Calculated properties

Crystal	Space group	Method	Result
CrGa₅Hf	P4/mmm, #123	r2SCAN meta-GGA	size of the Cr NMR quadrupolar coupling CQ 0.912 MHz; highest nuclear quadrupole resonance frequency of chromium 0.456 MHz
Cs2Ga6Ge3Te14	P-3m1	r2SCAN+rVV10 shifted to the HSE06 gap	refractive index extrapolated to infinite wavelength 2.89; clamped-ion dielectric permittivity ε(∞) 8.35; refractive index at 589 nm 3.40; Δn (long-wavelength limit) 0.121; birefringence at 589 nm 0.160; direct absorption onset at α = 1 μm⁻¹ 1.82 eV
Mo₂V	C2/m, #12	r2SCAN meta-GGA	absorptive part of the interband relative permittivity at 3 eV 22; absorptive part of the interband relative permittivity at 5 eV 16
Au₈La₃Sn₃	Immm, #71	r2SCAN meta-GGA	number of 5s electrons per tin atom in filled states 1.5; band center ε_5s − EF of occupied Sn states -7.31 eV; number of 5p electrons per tin atom in filled states 2.8; band center ε_5p − EF of occupied Sn states -3.34 eV